Simulation summary

[HSE06] bixbyite In₂O₃ (Ia3̄), (Oᵢ + Sn_{In}) complex, charge 0, spin 1/2, on the In site with 6 O at a mean 2.19 Å, about C1 symmetry, nucleus: In with 6 O at 2.09 to 2.21 Å, 3.84 Å from the atom with the most spin (remark: this charge is never the stable one): ¹¹⁵In nuclear quadrupole coupling constant = 148 MHz, EFG asymmetry parameter η = 0.79, Voronoi atomic spin population ρ = 0.002 electrons, spin-up minus spin-down s occupation in the atom's PAW sphere = -0.001 electrons, d-orbital spin population in the atom's PAW sphere = 0.003 electrons
[DD-PBE0 on HSE06 geometries] monoclinic HfO₂, (Zr_{Hf} + In_{Hf}) complex, charge +1, spin 1, about C1 symmetry, nucleus: In with 6 O at 2.08 to 2.33 Å, part of the defect, 2.2 Å from the atom with the most spin: ¹¹⁵In nuclear quadrupole coupling constant = 124 MHz, Voronoi atomic spin population ρ = -0.003 electrons